Simulation summary

Within r2SCAN+rVV10, a surface O atom (bonded to 3 La, and to Hf of the adsorbate; 0.5 Å above the adsorbate-free surface's top heavy atom) beside intact adsorbed HfCp(NMe2)3 on hexagonal La2O3 with a bare (0001) surface (coverage 0.83 per nm²) is found to have a minimum O–La bond length of 2.47 angstrom, a maximum O–La bond length of 2.48 angstrom and a distance from surface O to the bonded Hf atom of the adsorbate of 2.06 angstrom.